First-principles data

MnNi4Al (C2/m); DFT-r2SCAN; nearest neighbours (Ni–Al): 2.48 Å; nearest neighbours (Ni–Ni): 2.49 Å; nearest neighbours (Mn–Ni): 2.50 Å
SrPtZn2Sn (Imm2); DFT-r2SCAN; nearest neighbours (Pt–Zn): 2.50 Å; nearest neighbours (Pt–Sn): 2.67 Å; nearest neighbours (Sr–Zn): 3.36 Å
Zr3Ni4Bi2Sb2 (I-42m); DFT-r2SCAN; nearest neighbours (Zr–Ni): 2.55 Å; nearest neighbours (Ni–Bi): 2.62 Å; nearest neighbours (Ni–Sb): 2.65 Å
CoPd3 (Pm-3m); DFT-r2SCAN; nearest neighbours (Co–Pd): 2.72 Å
KTlTeSe4 (Cm); r²SCAN+rVV10; nearest neighbours (Se–Se): 2.38 Å; nearest neighbours (Te–Se): 2.82 Å; nearest neighbours (Tl–Se): 3.28 Å; nearest neighbours (K–Se): 3.37 Å
Mg13Au2 (P-1); DFT-r2SCAN; nearest neighbours (Mg–Au): 2.65 Å
Sr2Cu4GeP3 (P-4m2); DFT-r2SCAN; nearest neighbours (Cu–P): 2.37 Å; nearest neighbours (Cu–Ge): 2.46 Å; nearest neighbours (Sr–P): 3.13 Å
TbCuAs2 (P4/nmm); DFT-r2SCAN; nearest neighbours (Cu–As): 2.49 Å; nearest neighbours (As–As): 2.75 Å; nearest neighbours (Tb–As): 2.95 Å
RbHI3 (C2/m); r²SCAN+rVV10; nearest neighbours (H–I): 1.69 Å; nearest neighbours (I–I): 2.84 Å; nearest neighbours (Rb–I): 3.63 Å
CaY2Ir2 (P4/mbm); DFT-r2SCAN; nearest neighbours (Y–Ir): 2.94 Å; nearest neighbours (Ca–Ir): 3.03 Å
Zr2Te2Se (P-3m1); r²SCAN+rVV10; nearest neighbours (Zr–Se): 2.71 Å; nearest neighbours (Zr–Te): 2.91 Å
La2NiSnO6 (R-3); r²SCAN+U; nearest neighbours (Sn–O): 2.05 Å; nearest neighbours (Ni–O): 2.07 Å; nearest neighbours (La–O): 2.38 Å
B2 TiNi; DFT-r2SCAN; nearest neighbours (Ti–Ni): 2.59 Å
Sr4BiTe2Br (I4/mmm); r²SCAN+rVV10; nearest neighbours (Sr–Bi): 3.25 Å; nearest neighbours (Sr–Br): 3.32 Å; nearest neighbours (Sr–Te): 3.32 Å
PuHO (P4/nmm); DFT-r2SCAN; nearest neighbours (Pu–O): 2.32 Å; nearest neighbours (Pu–H): 2.47 Å
LuMn2Ge2 (I4/mmm); DFT-r2SCAN; nearest neighbours (Ge–Ge): 2.46 Å; nearest neighbours (Mn–Ge): 2.49 Å; nearest neighbours (Lu–Ge): 3.07 Å
Ca3Rh2 (R-3); DFT-r2SCAN; nearest neighbours (Rh–Rh): 2.76 Å; nearest neighbours (Ca–Rh): 2.85 Å
IrPSe (P213); DFT-r2SCAN; nearest neighbours (P–Se): 2.32 Å; nearest neighbours (Ir–P): 2.36 Å
Cu4TeSe5 (Pmmn); DFT-r2SCAN; nearest neighbours (Cu–Se): 2.33 Å; nearest neighbours (Se–Se): 2.38 Å; nearest neighbours (Cu–Te): 2.52 Å
Cs3Ac2NpTe6 (C2/m); r²SCAN+rVV10; nearest neighbours (Np–Te): 3.21 Å; nearest neighbours (Ac–Te): 3.33 Å; nearest neighbours (Cs–Te): 3.80 Å
ScHf3C2S2 (P3m1); DFT-r2SCAN; nearest neighbours (Hf–C): 2.27 Å; nearest neighbours (Sc–C): 2.33 Å; nearest neighbours (Hf–S): 2.64 Å
C15H14F3N3O3 (P-1); r²SCAN+rVV10; nearest neighbours (C–H): 1.08 Å; nearest neighbours (C–C): 1.21 Å; nearest neighbours (C–O): 1.21 Å; nearest neighbours (C–N): 1.33 Å; nearest neighbours (C–F): 1.34 Å
Tl2TeI4Cl2 (C2/m); r²SCAN+rVV10; nearest neighbours (Te–Cl): 2.54 Å; nearest neighbours (Te–I): 2.93 Å; nearest neighbours (Tl–Cl): 3.22 Å
BaRe2O8·H2O (P-1); DFT-r2SCAN; nearest neighbours (O–H): 0.97 Å; nearest neighbours (Re–O): 1.72 Å; nearest neighbours (Ba–O): 2.71 Å